When a K-on-Si substitution in 3C-silicon carbide [F-43m] (q = +1, 2 unpaired spins) is calculated with r²SCAN, the K displacement from the ideal lattice site is 0.02 Å.